{"compound": "CdMgZn2S3Se", "space_group": "Cm", "method": "DFT-LDA", "remark": "doubtful: it includes the strain energy of another functional's geometry", "energy of mixing from CdZn3S3Se and CdMg3S3Se in the R3m structure [meV/atom]": 5.658}